First-principles data

1. otherwise Cl-covered Si(001)-2×1, reaction CH3* + H* → CH4(g) (recombinative desorption) at the two atoms of one dimer (Si-CH3 and Si-H), 2.36 nm² cell: transition-state theory on RPBE//r2SCAN+rVV10 (remark: r2SCAN+rVV10 missed its lab check on barriers; the reference surface relaxed to a lower form) log10 of the first-order rate constant for barrier crossing in 1/s at 400 °C -5.8, log10 of the first-order rate constant for barrier crossing in 1/s at 600 °C -1.2, log10 of the first-order rate constant for barrier crossing in 1/s at 800 °C 1.6, log10 of the first-order rate constant for barrier crossing in 1/s at 1000 °C 3.6